TASK on r2SCAN geometries run on SiGe (F-43m) at a substitutional C doping level of 8.7×10²⁰ cm⁻³ (Ge-site dopant fraction x = 3.7%), ordered-alloy model without spin-orbit coupling, periodic arrangement of neutral dopant atoms, undoped bulk r2SCAN cell dimensions (remark: the same calculation in HSE06 missed its lab check; other states lie between the host-like edges) finished: calculated change in E_g with doping (host-like valence edge to host-like conduction edge) = -0.073 eV
LAK on r2SCAN geometries run on heavily doped Ge (Fd-3m) with Al substituting for 1.85% of the host atoms (8.1×10²⁰ cm⁻³), periodically repeated neutral dopants, lattice constants fixed at the undoped r2SCAN values, no SOC, L-point conduction band edge (remark: the same calculation in HSE06 missed its lab check) finished: calculated change in E_g with doping (host-like valence edge to host-like conduction edge) = -0.021 eV
HSE06 on r2SCAN geometries run on Si₃Ge:C (P-4m2, 4.17% of Si sites, [C] = 1.5×10²¹ cm⁻³), ordered alloy, periodic array of neutral dopants, site beside 4 Si, at the undoped r2SCAN lattice, site symmetry -42m, no spin-orbit coupling (remark: this method missed its lab check; another form is close in energy, and other methods may prefer it) finished: calculated change in E_g with doping (host-like valence edge to host-like conduction edge) = -0.051 eV
TASK on r2SCAN geometries run on R3m-structured InGaZnO₄ with 4.9×10²⁰ Si atoms per cubic centimeter in place of 4% of its In atoms, layered Ga/Zn ordering, periodically repeated neutral impurities, r2SCAN lattice of the pure host crystal, spin-orbit coupling not included (remark: the same calculation in HSE06 missed its lab check) finished: calculated change in E_g with doping (host-like valence edge to host-like conduction edge) = -0.063 eV
TASK on r2SCAN geometries run on P-4m2 Si₃Ge with 2.5×10²⁰ B atoms/cm³ occupying 0.694% of the Si positions, ordered alloy, periodic array of neutral dopants, site beside 4 Si, at the undoped r2SCAN lattice, site symmetry -42m, no spin-orbit coupling (remark: the same calculation in HSE06 missed its lab check; another form is close in energy, and other methods may prefer it) finished: calculated change in E_g with doping (host-like valence edge to host-like conduction edge) = -0.025 eV
HSE06 on r2SCAN geometries run on InGaZnO₄ in the R3m structure with 11.1% Nb occupancy of the Zn positions (dopant density 1.4×10²¹ cm⁻³), layered Ga/Zn ordering, periodically repeated neutral impurities, r2SCAN lattice of the pure host crystal, spin-orbit coupling not included (remark: this method missed its lab check; its carriers are neither clearly free nor bound) finished: calculated change in E_g with doping (host-like valence edge to host-like conduction edge) = 0.038 eV
r2SCAN meta-GGA run on 1.3×10²¹ cm⁻³ B-doped SiC (polytype 4H, P63mc, Si-site dopant fraction 2.78%), periodically repeated neutral dopants, h site coordinated by 4 C, r2SCAN lattice constants of the pristine host, site symmetry 3m, no SOC (remark: the same calculation in HSE06 missed its lab check; another form is close in energy, and other methods may prefer it) finished: calculated change in E_g with doping (host-like valence edge to host-like conduction edge) = -0.047 eV
TASK on r2SCAN geometries run on 1.3×10²¹ cm⁻³ P-doped SiC (polytype 4H, P63mc, C-site dopant fraction 2.78%), periodically repeated neutral dopants, h site coordinated by 4 Si, r2SCAN lattice constants of the pristine host, site symmetry 3m, no SOC (remark: the same calculation in HSE06 missed its lab check; another form is close in energy, and other methods may prefer it) finished: calculated change in E_g with doping (host-like valence edge to host-like conduction edge) = -0.175 eV